Simulation summary

formula & symmetry & case & method & remark & B_0 [GPa] & experimental value \\
\hline
Sc2TiO3 & P-3m1, No. 164 & - & MACE-MPA-0 (machine-learned potential) & - & 198 & - \\
TaNb5C3Se6 & Cm, No. 8 & - & rVV10 & - & 67 & - \\
Ca2ZrBiO6 & P21/c, No. 14 & - & SevenNet-l3i5 (machine-learned potential) & - & 130 & - \\
hexagonal-diamond germanium & P63/mmc, No. 194 & - & GFN1-xTB (tight binding) & - & 70 & Ge (Fd-3m): bulk modulus = 77.2 GPa \\
KZnP & P-6m2 & on the lattice of RbZnP & BEEF-vdW & - & 28 & - \\
K5AuAs2 & R-3m, No. 166 & - & HSE06 & - & 20 & - \\
Cu2SiSe3 & Cm, No. 8 & Cm order & PET-OMat-S (machine-learned potential) & - & 57 & - \\
LiNbRhTl & F-43m, No. 216 & - & PET-OMat-S+D3(BJ) (machine-learned potential) & - & 146 & - \\
Hg3MgTe4 & R3m & - & LDA & - & 49 & - \\
CdCoSe2 & P-4m2 & - & r²SCAN+rVV10 & not the ground state & 27 & - \\
Au2NiSn & P4/nmm, No. 129 & - & PET-OMat-S (machine-learned potential) & - & 110 & - \\
Cd4MgS5 & I-4m2, No. 119 & - & PBEsol & - & 61 & - \\
Sc5As4Se & I4/m, No. 87 & - & PET-OMAD-S (machine-learned potential) & - & 87 & - \\
Sr2LuFeO6 & Fm-3m, No. 225 & - & vdW-DF2 & - & 135 & - \\
SrAu3 & R-3m & - & PET-OMat-S (machine-learned potential) & - & 56 & - \\
Mg3Pt2In2 & R-3m, No. 166 & - & r2SCAN & - & 97 & - \\
BeHg3S4 & P-43m & - & BLYP & - & 50 & - \\
LaHI2 & P63/mmc & - & vdW-DF & - & 17 & - \\
NbWMoS6 & P3m1, No. 156 & - & GFN1-xTB (tight binding) & doubtful: it relaxed to a cell whose proportions differ from the given one's by over 8% & 57 & - \\
CaSrPBr & R3m, No. 160 & - & PET-OMat-S (machine-learned potential) & - & 31 & - \\
Ag4Cu3Al & I4/mmm, No. 139 & - & PBEsol & - & 132 & - \\
K4TiVF10 & C2/m, No. 12 & - & MACE-MPA-0 (machine-learned potential) & - & 33 & - \\
Sc4AsTeSe3 & P-1 & P-1 order with 44% unlike pairs & PET-OMAD-S (machine-learned potential) & - & 60 & - \\
Sc3Y2Ga2N7 & R3m, No. 160 & - & MACE-MPA-0 (machine-learned potential) & - & 175 & - \\